[HSE] Na2LuMoO4(PO4) in Ibca: calculated smallest direct band-gap energy Eg,dir = 5.73 eV, calculated band gap with SOC = 5.65 eV
[r²SCAN] Sc4V2Zn3C3 in C2/c: main component Vzz of the EFG tensor at V = 2.99 ×10²¹ V/m², η of the EFG at V = 0.16, V quadrupolar coupling magnitude = 3.76 MHz, highest V NQR frequency = 0.804 MHz
[r2SCAN+rVV10] MgHgCl2 in R-3m: formation enthalpy = -1.58 eV atom⁻¹
[r2SCAN+rVV10] Cs3Ag2BaBr9 in P-3m1: N(EF) = 0.30 per eV per atom
[r²SCAN] CsCu3TiS4 in P21/m: main component Vzz of the EFG tensor at Cs = 2.07 ×10²¹ V/m², η of the EFG at Cs = 0.50, Cs quadrupolar coupling magnitude = 0.171 MHz, highest Cs NQR frequency = 0.036 MHz, main component Vzz of the EFG tensor at Ti = -1.75 ×10²¹ V/m², η of the EFG at Ti = 0.17
[r2SCAN+rVV10] C18H30O2 in P-1: DOS effective mass md* of the conduction band = 2.6 m_e, conduction-band effective DOS at 300 K = 1e+20 cm⁻³, energy difference between the first and second conduction bands = 0.61 eV, hole effective mass mp* = 3.6 m_e, hole density-of-states effective mass = 3.9 m_e, NV (300 K) = 1.9e+20 cm⁻³
[r²SCAN] Ba4MgIn3 in P4/mmm: volume dependence of the magnetic moment, ∂ln m/∂ln V = 3.53, bulk modulus of elasticity = 22.0 GPa
[r2SCAN+rVV10] K2BiAuCl6 in P1: Au 5d-band center vs. VBM (occupied states) = -1.68 eV, Cl 3p orbital occupancy per atom = 5.5, Cl 3p-band center vs. VBM (occupied states) = -2.10 eV